[r²SCAN] BaI2O6 in C2/c, No. 15, (010) surface, 7.9 Å slab: theoretical band gap = 4.0 eV
[HSE06] TlGeSbBr6 in P312, No. 149: theoretical band gap = 2.8 eV
[rVV10] HoSI in Pmmn, No. 59 (remark: doubtful): theoretical band gap = 0.0 eV
[PBEsol+SOC] MnFe4Ni5 in P4/m, No. 83: theoretical band gap = 0.0 eV